A neutral Hf vacancy defect in Hf3ZrC4 in Pm-3m (32-atom cell) was studied in GGA-PBEsol (remark: doubtful: the cell's symmetry or starting geometry may have kept it from a lower structure), where its density of states within about 0.4 eV of the Fermi level equals 0.254 states/eV per atom. Within HSE, neutral Bi on the Sr site in LiSrBi in Pnma (24-atom cell, from the pure elements) (remark: doubtful: it includes the strain energy of another functional's geometry) is found to have a formation energy of 2.9 eV. Neutral Te on the Se site in a sheet of Te2As2Se (60-atom cell) was studied in vdW-DF3-opt2, where its ionization energy equals 5.1 eV. SnGe in C2/m was studied in r²SCAN, where its volume equals 29 Å³ per atom. ZrNbI6 in C2/m was studied in r2SCAN+D3(BJ), where its density of states within about 0.4 eV of the Fermi level equals 0.689 states/eV per atom. Within HSE, Sr2Au2Sb in Immm is found to have a formation energy of -0.8 eV per atom. Neutral Sc on the Ti site in Ba3ScTi2O9 in P-3m1 (30-atom cell) was studied in GGA-PBEsol, where its density of states within about 0.4 eV of the Fermi level equals 0.633 states/eV per atom and its largest spin moment on one atom equals 0.219 μB. Cu replacing Rh (site 1 of 4) in Mg2Rh9Zn in P4/mmm (1 in 36) was studied in GGA-PBEsol, where its substitution energy equals 0.1 eV. Within r²SCAN, the (010) surface plane of AgCuO2 in P21/c (4.9 Å film) is found to have a work function of 5.2 eV. YScTaNbO8 in P2 was studied in GGA-PBEsol, where its volume equals 12 Å³ per atom. Within HSE, a neutral Ni vacancy defect in HfZrNi4 in F-43m (24-atom cell) is found to have a density of states within about 0.4 eV of the Fermi level of 0.557 states/eV per atom. BaCa3Pt6Cu2 in R3m was studied in SevenNet-0 (machine-learned potential), where its formation energy equals -0.8 eV per atom. PtPS in P213 was studied in sX-LDA, where its calculated band gap equals 0.0 eV. Within r²SCAN, CdHg3BeSTe4 in Pm (remark: doubtful: the k-mesh, or the interpolation on it, may be too coarse) is found to have a lattice constant a of 7.632 Å, a lattice constant c of 18.40 Å and a β of the conventional cell of 97.79 °. Within optB88-vdW, neutral Sn on the Ga site (site 1 of 2) in ZnGa2SnN4 in I-4 (40-atom cell) is found to have a calculated widest gap near the Fermi level of 0.678 eV and a calculated gap between filled and empty levels of 0.000 eV. Within r2SCAN+SOC, Sb replacing Te in Be3ZnTe4 in P-43m (1 in 32) (remark: doubtful: it includes the strain energy of another functional's geometry) is found to have a substitution energy of 1.7 eV.